Computed values

Crystal; Symmetry; System; Method; Result
ordered Mg0.5Zn0.5O; R3m, no. 160; -1.6% (0001) biaxial strain; rigid-ion Morse (force field); average volume per atom 12 Å³ per atom
cubic LaAlO3; Pm-3m; -; PET-OMAD-S (machine-learned potential); lowest zone-center optical phonon frequency (negative if imaginary) 111.4 1/cm